Simulation summary

Compound & Case & Functional & Remark & Maximum of the total ionization cross section σ_ion(E) for electron collisions [Å²] \\
\hline
gaseous B(AsH3) & name: (arsine)boron & binary-encounter-Bethe (BEB) theory on G0W0 levels//ωB97X-D3(BJ) & this method missed its lab check & 8.42 \\